Simulation summary

r2SCAN+rVV10//rev-vdW-DF2 predicts that the reaction Al(N(CH3)2)2* → Al(N(CH3)2)* + N(CH3)2* on Al-terminated D023-ZrAl3(110) (remark: the same calculation in rev-vdW-DF2 missed its lab check) has an activation energy from the adsorbed reactant of 0.99 eV.
PBEsol predicts that V diffusion along the Σ7 (21-30)[0001] symmetric tilt grain boundary in hcp Ru (remark: the same calculation in r2SCAN missed its lab check; may depend on the cell's width) has a minimum activation energy over directions, referenced to bulk diffusion of -2.94 eV and a Q_gb,min − Q_bulk + E_seg of -3.41 eV.
LAK on r2SCAN geometries predicts that an O atom (bonded to 1 In, 1 Ga and 2 Zn; 3.47 Å from the defect) at an O vacancy (charge +2; the missing O was bonded to 1 Ga and 2 Zn; nearest metals Zn at 2.4 Å, Zn at 2.5 Å, Ga at 3.0 Å, Zn at 3.1 Å and Ga at 3.3 Å) in In-Ga-Zn oxide (amorphous, 1:1:2 metal atomic ratio) (remark: such values missed their lab check; a learned potential made the glass) has a ¹⁷O C_Q of -2.36 MHz.
ωB97M-V/C-PCM//B3LYP-D4 predicts that the wet-etch step in which H3PO4 in water breaks the Ti-O bond of the TiO2 cluster model Ti(OH)3-OTi(OH)3 (no further explicit waters, etchant at 1 mol/L, an alternative to the lowest path found, a path on which the metal first binds the new group) (remark: this method missed its lab check; the metal has fewer neighbors than in many solids, so may react far more easily than its film; the metal may hold too few waters; ωB97M-V's barriers on metals are below measured ones; forms with a further bridge, which can be much lower, were left out) has a Δ‡G at 25 °C (greatest increase from the reactants or any preceding local minimum) of 53.7 kJ/mol.
r2SCAN+rVV10 predicts that the nonpolar orthorhombic Pbcn polymorph of HfO2 at an Pr cation fraction of 12.5% and a compensating O-vacancy site fraction of 3.12% (stress-free, one quasi-random Hf28Pr4O62 cell) has a volume per cation of 36.07 Å^3.
r2SCAN+rVV10 predicts that the band of the antisymmetric C-H stretch of CH2 bonded to C and N (the lower in wavenumber of 2 such; one mode per cell) at the reacting site after the step Hf(NEtMe)4 → Hf(NEtMe)3* + NEtMe* on adsorbate-free Ge(100) with tilted dimers in a p(2×2) arrangement (1.3 nm² cell) (remark: the product may have lower forms) has a harmonic frequency of 2955 cm^-1, a 0→1 transition wavenumber (Morse oscillator estimate) of 2819 cm^-1 and a harmonic frequency of the deuterated isotopologue (D replacing H) of 2190 cm^-1.
r2SCAN+rVV10 predicts that the band of the symmetric Mo-O stretch of O bonded to In and Mo (one mode per cell) at the reacting site after the step MoO2Cl2 → MoO2Cl* + Cl* on clean InAs(110) (1.6 nm² cell) (remark: the product may have lower forms) has a harmonic frequency of 905 cm^-1.
r2SCAN predicts that N_O near the interface of the SiO2-capped polar faces of GaN (5.8 Å into the amorphous SiO2 from interface 1, the Ga face, (0001), of GaN against SiO2, at a site bonded to 2 Si) (remark: one site in one model; shallow levels aren't counted) has a q(E_F = E_VBM), GaN of 0.00 e and a stable charge state for the Fermi level at the GaN conduction band minimum of -1 e.
PBEsol gives (Zn, Hf)-codoped w-AlN with Zn on 16.7% and Hf on 16.7% of cation sites ((0001) film at +1% biaxial strain, one quasi-random Al32Zn8Hf8N48 cell, uniform polarization reversal through the layered hexagonal structure) (remark: not checked against measurements) a ferroelectric switching energy barrier of 224.6 meV per formula unit, a ΔE between final and initial polarization states, E_final − E_initial, with dopants kept on their original sites of -7.7 meV per formula unit and a half the switched polarization along c of 113.6 μC/cm².
rev-vdW-DF2//r2SCAN+rVV10 gives the etch step (*Ge)(*Si)(*SiH)Ge(OH) + H2O(g) → (*Ge)(*SiH)Ge(OH)2 + *SiH (H2O breaking the Ge-Si back bond) on Si0.5Ge0.5(100)-(2×1):H (one H per dimer atom) (at the Ge that starts bonded to O at 1.81, Si at 2.40, Si at 2.48 and Ge at 2.45 Å, whose 2.40 Å bond breaks, 1.22 nm² cell) (remark: not checked against measurements; one random arrangement of the alloy) a binding energy of the reactant to the surface (negative if bound) of -0.46 eV and a reaction energy ΔE_r (product relative to isolated reactants) of 0.28 eV.
PBEsol on rescaled r2SCAN geometries predicts that a single C atom inserted into amorphous Ta36Si14N50 (in one cell, at the highest saddle of the easiest endless path, with nearby atoms N 1.37, Ta 2.05, Ta 2.15, Ta 2.43 Å away, without zero-point energy) (remark: not checked against measurements; a most stable site has a host atom moved to another place, and a lower one may have been missed; for H in metallic glasses such barriers are mostly above the measured ones; a learned potential made the glass) has a diffusion activation energy of 3.40 eV.
HSE06 gives Ti replacing Y in cubic Y2O3 (charge +2, spin 1/2, on the Y site with 6 O at a mean 2.28 Å, about C1 symmetry, nucleus: Y with 6 O at 2.21 to 2.39 Å, 2.32 Å from the atom with the most spin) a spin density integrated over the atom's Voronoi cell of -0.008 electrons, a s contribution to the site's PAW-sphere spin magnetisation of -0.001 electrons, a N_p↑ − N_p↓ in the atom's PAW sphere of -0.005 electrons, a d-orbital spin population in the atom's PAW sphere of -0.009 electrons and a f-orbital spin population in the atom's PAW sphere of 0.001 electrons.
r2SCAN + T-matrix and Boltzmann transport predicts that Sn on P's site in zinc-blende AlP (F-43m) (charge +1, 2 unpaired electrons, no free-carrier scattering, 1e20 defects/cm³, 300 K, relaxation-time approximation) (remark: this method missed its lab check on dopants that give free carriers; the defect's scattering is probably a little low; leaves out scattering by the defect's spin or reorientation; rough, as its electronic state depends on the k-points) has a frequency up to which the spectral thermal conductivity integrates to 50% of κ_lat of 4.1 THz and a mean free path below which phonons carry 50% of the heat of 46 nm.
r2SCAN predicts that an interstitial C atom in VSi2 (P6_222) (most stable site, C next to 4 Si and 4 V) (remark: rough, from a coarse k-mesh) has a trace of the relaxation volume tensor of 4.8 Å^3.
DD-r2SCAN predicts that Sc on Ti's site in anatase TiO2 (I41/amd) (net spin 0 μB at charge +1 and 1 μB at charge 0) (remark: the same atoms are lower as another defect; the spin is unsure; may be a broken-symmetry spin state; such values missed their lab check) has a vertical luminescence energy for conduction-band electron capture, initial defect charge +1 of 1.60 eV.
HSE06 gives an O vacancy near the interface of HfO2/SiO2 on Si(001) (0.9 Å into the amorphous HfO2 from interface 3, the second interface of SiO2 with HfO2, at a site bonded to 2 Hf + 1 Si, Fermi level at the VBM of Si, against O2 molecules) (remark: one site in one model; includes a wider rearrangement of the stack; its rebonding leaves an atom further out short of a bond; not converged with the cell's size; a lower structure may be missing; not checked against measurements) a formation energy (q = +2) of 4.42 eV.
RPBE gives an ordered alloy with S on 1 of 16 W sites in W (Im-3m) (neutral W15S cell of symmetry P4mm, in tension along [100], other stresses relaxed) (remark: the cell distorts with no load, and only one orientation of that was followed) a true stress in tension at 11% strain of 20.1 GPa, a true stress in tension at 12.5% strain of 19.8 GPa and a true stress in tension at 15% strain of 19.7 GPa.
HSE06 gives F on Se's site in rock-salt PbSe (Fm-3m) (remark: a further charge may be stable; this method missed its lab check) a q_max (stable charge states) of 1 e and a lowest stable charge state q of 0.00 e.
r2SCAN+rVV10 predicts that polar orthorhombic (Pca21) HfO2 with Y on 6.25% of the cation sites and Nb on 6.25% of the cation sites ((001) film at -2% biaxial strain, one quasi-random Hf28Y2Nb2O64 cell, uniform polarization reversal with the polar and spacer layers swapping roles) (remark: this method missed its lab check; real films switch at far lower fields) has an intrinsic switching field from the maximum slope of the energy path, forward of 16.8 MV/cm and an E_c,int from the path's maximum slope, backward direction of 18.1 MV/cm.
r2SCAN+rVV10 gives Ba-doped Sr4Ti3O10 (Ruddlesden-Popper phase, 4 Sr replaced per 2 formula units) (lowest arrangement found, stress-free, space group Fmm2) (remark: not checked against measurements) an effective coordination number of Ba of 12.0, a Δr_max(Ba) from the ideal site of 0.05 Å, an average distance from Ti to its bonded neighbors of 1.972 Å, a shortest Ti bond length of 1.901 Å, an effective coordination number of Ti of 5.8 and a Δr_max(Ti) from the ideal site of 0.14 Å.
ωB97M-V/SMD//B3LYP-D4 gives the third transition state in the aqueous oxidation of the Ge-Ge bond of Ge(OH)2F-GeH3 (a cluster model of germanium) by peracetic acid (3 further explicit waters, etchant at 1 mol/L, multistep oxidation; at this point: Ge-O forms, Ge-Ge breaks and O-O breaks) (remark: probably too high, as this functional overestimates saddles with a long O-O bond) a Wiberg index of the scissile Ge–Ge bond to the leaving group of 0.63, a charge of the central Ge in Knizia's intrinsic atomic orbital scheme of 1.47 e and an intrinsic atomic orbital (IAO) charge of the departing germanium of 0.25 e.
r2SCAN with HSE06 band edges predicts that Pd replacing Mg in ordered Mg0.125Zn0.875Se (F-43m) (an ordered alloy) has a ZPL energy for hole capture by the -1 charge state of 1.55 eV, a relaxation energy for hole capture in charge state -1 of 0.21 eV, an avg. phonon energy (h⁺ capture at q = -1) of 23 meV, a lower bound on the Huang–Rhys factor S for hole capture in charge state -1 of 9.0, a classical hole capture barrier from the configuration coordinate diagram (initial charge -1) of 2.18 eV and a 300 K emission peak width (FWHM) for capture of a VBM hole by the -1 charge state of 0.25 eV.
r2SCAN predicts that B on Si's site next to N on Si's site in diamond cubic Si (Fd-3m) (net spin 0 μB at charge 0 and 1 μB at charge -1) (remark: such values missed their lab check) has an E_rel (q = 0, from the q = -1 geometry) of 0.06 eV, an electron–phonon coupling strength (Huang–Rhys factor) in charge state 0, from the geometry of charge state -1 of 1.8, a 1D effective phonon energy ħΩ, charge 0, 0/-1 CCD of 35 meV, an E_rel (q = -1, from the q = 0 geometry) of 0.05 eV, an electron–phonon coupling strength (Huang–Rhys factor) in charge state -1, from the geometry of charge state 0 of 1.6 and a 1D effective phonon energy ħΩ, charge -1, 0/-1 CCD of 32 meV.
optB88-vdW//rev-vdW-DF2 predicts that Co(CH3CH(CH2)NC(CH3)NCH(CH3)CH3) adsorbed on Co/Si-terminated CoSi(100) precovered with 15.4 Si per nm² (1.56 nm² cell) (remark: the same calculation in rev-vdW-DF2 missed its lab check on clean surfaces; the surface itself rearranges; the layer rearranges into a higher form than its reference, and a lower one may exist; the layer is metastable; it binds differently on the clean surface) has an adsorption energy difference from the bare surface (positive if weaker) of -1.04 eV.
r2SCAN on HSE06 geometries gives Mg on C's site next to Si on C's site in C (Fd-3m) (charge -1, spin 1/2, about Cs symmetry, nucleus: C with 2 C at 1.44 to 1.45 Å, 1 Mg at 1.80 Å and 1 Si at 1.94 Å, with the most spin) a spin density integrated over the atom's Voronoi cell of 0.439 electrons.
r2SCAN gives a Zn atom (bonded to 4 O; 3.92 Å from the defect) at interstitial H (charge -1; as a hydroxyl; nearest metals Zn at 2.3 Å, Zn at 2.4 Å, Zn at 2.7 Å, In at 2.7 Å and In at 3.0 Å) in amorphous In-Zn-O with In:Zn = 2:1 (remark: such values missed their lab check; a learned potential made the glass; it may ionize in a larger cell; metals trap two of the electrons, and in HSE06 such forms are almost never as stable as charge +1) a C_Q (e²qQ/h) of ⁶⁷Zn of -15.8 MHz and an EFG asymmetry parameter η of 0.83.
HSE06 predicts that P replacing Te in CdTe (with the pure elements as reservoirs) (remark: not checked against measurements) has a formation energy with the Fermi level at midgap of 1.36 eV, a defect charge state q (E_F at midgap) of -1 e, an E_form at the VBM (q = 0) of 1.97 eV and an E_form at the VBM (q = -1) of 2.15 eV.
LAK on r2SCAN geometries gives an O atom (bonded to 4 In; 3.27 Å from the defect) at interstitial H (charge -1; as H on metal; nearest metals Zn at 1.7 Å, Zn at 1.9 Å, In at 2.3 Å, Ga at 2.4 Å and Zn at 3.1 Å) in In-Ga-Zn oxide (amorphous, 5:1:3 metal atomic ratio) (remark: such values missed their lab check; a learned potential made the glass; usually not the lowest form at this charge) a ¹⁷O C_Q of 2.23 MHz.
HISS predicts that N on O's site near the interface of amorphous Al2O3 on β-Ga2O3(-201) (3.3 Å into the β-Ga2O3 from interface 1) (remark: one site in one model; a metastable level in HSE06; the same calculation in HSE06 missed its lab check) has a (+3/+2) charge-state transition level above the valence-band edge of β-Ga2O3 of 1.41 eV, a (+2/+1) charge-state transition level above the valence-band edge of β-Ga2O3 of 2.93 eV and a (+1/0) charge-state transition level above the valence-band edge of β-Ga2O3 of 1.68 eV.
PBEsol ΔSCF on r2SCAN geometries gives the Zr-Zr pair (Zr_Al–Zr_Al) in AlN (charge -2, atom: Zr with 5 N at 2.14 to 2.73 Å and 1 Zr at 2.74 Å, part of the defect) (remark: such values missed their lab check, which had only other elements; less sure, as charge may have moved towards the hole) a Zr 3d BE shift referenced to the zirconium-on-aluminum defect with charge +1 of -4.22 eV.
HSE06 ΔSCF on r2SCAN+rVV10 geometries predicts that a C atom (bonded to 3 H and N; C-N 1.45 Å; one of 9 alike) of intact adsorbed Ta(NMe2)5 on fluorinated monoclinic HfO2(-111), with 18.3 F per nm² (coverage 0.76 per nm²) (remark: not checked against measurements; the surface is metastable, as it has a lower form; a bond of the surface opens) has a C 1s CLS relative to the C bound to 3 H and N in gas-phase PDMAT of 2.96 eV.
r2SCAN predicts that R3m-phase InGaZnO4 doped on the Ga site at Ta/(Ta + Ga) = 11.1 at.% (1.4×10²¹ Ta atoms/cm³) (crystal with Ga and Zn in separate layers, periodic array of neutral dopants, at the undoped r2SCAN lattice, site symmetry m, no spin-orbit coupling) (remark: the same calculation in HSE06 missed its lab check; another form is close in energy, and other methods may prefer it) has a rigid-band blue shift of the absorption edge of the undoped host at the same electron density of 1.882 eV, a rigid-band conductivity effective mass of the pure host at the same free-electron density of 0.639 m_0 and a rigid-band unscreened plasma energy of the pristine host at equal electron density of 2.42 eV.